When PbSi3C3Sn (P3m1) (+0.8% biaxial strain in the (0001) plane) is calculated with r2SCAN (remark: doubtful: the k-mesh, or the interpolation on it, may be too coarse), the density of states N(E) averaged over approximately EF ± 0.2 eV is 0.185 states/eV per atom.